1. tetragonal ZrO₂:Sc,V (P42/nmc, 3.12% Sc and 3.12% V relative to all cations), 0 GPa, Zr₃₀ScVO₆₄ quasirandom supercell, single configuration: HSE06 on r²SCAN+rVV10 geometries (remark: not checked against measurements) highest filled level relative to the polar Pca21 phase's (aligned at the anions) -0.21 eV, lowest empty level relative to the polar Pca21 phase's (aligned at the anions) 0.68 eV